Calculated properties

Task: estimate the SevenNet-l3i5 (machine-learned potential) result for an isolated sheet of Bi2Se2Te (remark: doubtful: it includes the strain energy of another functional's geometry).
Answer: energy of formation -0.3 eV/atom

Task: estimate the DFT-PBE result for the magnesium copper cobalt nitride MgCuCo2N (space group P4/mmm) ((2,2) superlattice) (remark: doubtful: the cell may not be fully relaxed).
Answer: mean distance to the nearest neighbour 2.062 Å, mean distance from Cu to its 2 nearest neighbours 2.052 Å and mean distance from Mg to its 2 nearest neighbours 2.053 Å